First-principles data

r2SCAN meta-GGA predicts that BaPbTiSnO6 (space group Pmmm, no. 47) (remark: doubtful: the cell and its end members may not have kept one structure) has an excess enthalpy over a mechanical mixture of P4/mmm Ba2TiSnO6 and P4/mmm Pb2TiSnO6 of 1.041 meV per atom.